Relaxed structures from a DFT study of the aqueous cleavage of the Si-O bond of SiH(GeH3)2-OH (a cluster model of SiGe) by HF2⁻; 3 further explicit waters

They can include metastable forms and fragments. Learned potentials proposed many of the starting structures.

The reactants' complex (2 F, 2 Ge, 15 H, 4 O and 1 Si atoms, charge -1, singlet), relaxed in B3LYP-D4 in a continuum of water:
24
pbc="F F F"
Ge -1.768 -0.786 -0.817
Si -1.167 -1.625 1.347
Ge -1.615 0.066 2.989
O 0.397 -2.165 1.403
F 0.861 2.995 -1.605
F 1.214 1.54 -3.328
O 2.176 -0.649 0.174
O 1.662 -0.953 -2.524
O 1.32 1.897 0.77
H -3.297 -0.578 -0.897
H -1.095 0.569 -1.108
H -1.366 -1.765 -1.944
H -2.022 -2.801 1.664
H -0.933 1.408 2.64
H -3.133 0.343 3.083
H -1.122 -0.344 4.395
H 1.094 -1.598 0.953
H 1.035 2.268 -2.47
H 1.893 0.277 0.379
H 2.005 -0.759 -0.793
H 1.471 -0.038 -2.849
H 0.815 -1.419 -2.59
H 1.105 2.322 -0.097
H 0.468 1.795 1.224

The products' complex (2 F, 2 Ge, 15 H, 4 O and 1 Si atoms, charge -1, singlet), relaxed in B3LYP-D4 in a continuum of water:
24
pbc="F F F"
Ge 0.794 0.957 -1.97
Si -1.185 1.39 -0.681
Ge -1.744 0.325 1.398
O 1.842 2.071 1.771
F -2.082 0.058 -1.541
F -0.312 2.72 0.161
O 1.741 -0.72 1.993
O -1.111 -2.446 -1.361
O 1.41 -2.234 -0.278
H 2.06 0.773 -1.103
H 0.701 -0.28 -2.896
H 1.1 2.167 -2.895
H -2.158 2.371 -1.229
H -3.284 0.326 1.596
H -1.144 1.001 2.653
H -1.327 -1.163 1.451
H 1.086 2.329 1.206
H 1.793 1.089 1.811
H 1.583 -1.241 1.167
H 0.971 -0.91 2.55
H -1.68 -2.913 -0.731
H -1.503 -1.545 -1.432
H 0.499 -2.286 -0.661
H 1.948 -1.837 -0.98

An intermediate (2 F, 2 Ge, 15 H, 4 O and 1 Si atoms, charge -1, singlet), relaxed in B3LYP-D4 in a continuum of water:
24
pbc="F F F"
Ge -0.134 -2.171 0.721
Si -0.044 -1.139 -1.448
Ge -2.07 -0.201 -2.337
O 0.513 0.499 -0.698
F -0.453 -2.689 -2.233
F 1.277 2.149 -2.235
O -1.145 1.744 1.132
O 0.842 1.46 3.015
O 2.523 0.363 1.138
H 1.273 -2.592 1.223
H -0.701 -1.239 1.82
H -0.996 -3.458 0.75
H 1.228 -1.103 -2.216
H -2.342 1.269 -1.93
H -2.099 -0.235 -3.888
H -3.314 -1.013 -1.888
H -0.138 0.93 -0.09
H 0.93 1.422 -1.554
H -0.498 1.673 1.878
H -1.872 1.152 1.376
H 1.518 1.074 2.403
H 1.219 2.303 3.309
H 1.842 0.378 0.415
H 2.642 -0.578 1.338
